Computed values

Calculations on a Zn atom (neighbours O at 1.89, 1.94 and 2.16 Å; H at 1.82 Å; nearest metal Zn at 2.83 Å; 1.82 Å from the defect) at an O vacancy holding two H (charge 0; as two H on metals; the missing O was bonded to 1 In and 3 Zn; nearest metals Zn at 1.9 Å, In at 2.0 Å, Zn at 2.1 Å, Zn at 2.9 Å and Zn at 3.1 Å) in a-InGaZnO₄ (low density, 4.75 g/cc) with LAK ΔSCF on r2SCAN geometries (remark: not checked against measurements; a learned potential made the glass) yield a XPS chemical shift ΔE_b of the Zn 2p level relative to its mean in the defect-free film of 0.44 eV.